Simulation summary

pseudowollastonite-type SrSiO3 (under biaxial strain of +2.4% in the (001) plane) was studied in GW (G₀W₀@PBEsol), where its computed direct gap Eg,dir equals 7.019 eV.